First-principles data

| Compound | Space group | Functional | Result |
|---|---|---|---|
| SrRhN | P42/mmc | DFT (r2SCAN) | interband ε_2 at 3 eV 9.0; interband ε_2 at 5 eV 3.2 |
| TaTe5 | Cmcm | r2SCAN+rVV10 | interband ε_2 at 0.5 eV 50; interband ε_2 at 0.75 eV 27; interband ε_2 at 1 eV 24; interband ε_2 at 1.25 eV 15; interband ε_2 at 1.5 eV 10; interband ε_2 at 2 eV 9.8 |
| VRhIr6 | P4/mmm | DFT (r2SCAN) | interband ε_2 at 0.5 eV 173; interband ε_2 at 0.75 eV 88; interband ε_2 at 1 eV 67; interband ε_2 at 1.25 eV 50; interband ε_2 at 1.5 eV 50; interband ε_2 at 2 eV 42 |
| MoCr2 | Fd-3m | DFT (r2SCAN) | interband ε_2 at 3 eV 25; interband ε_2 at 5 eV 11 |
| ScZrP | P-62m | DFT (r2SCAN) | interband ε_2 at 0.5 eV 28; interband ε_2 at 0.75 eV 19; interband ε_2 at 1 eV 15; interband ε_2 at 1.25 eV 19; interband ε_2 at 1.5 eV 21; interband ε_2 at 2 eV 31 |
| Y2ScPd2 | P4/mbm | DFT (r2SCAN) | interband ε_2 at 0.5 eV 89; interband ε_2 at 0.75 eV 50; interband ε_2 at 1 eV 36; interband ε_2 at 1.25 eV 27; interband ε_2 at 1.5 eV 24; interband ε_2 at 2 eV 16 |
| TiNb3C4 | Cmmm | DFT (r2SCAN) | interband ε_2 at 3 eV 11; interband ε_2 at 5 eV 12 |
| YCo3Ga2 | P6/mmm | DFT (r2SCAN) | interband ε_2 at 3 eV 12; interband ε_2 at 5 eV 8.3 |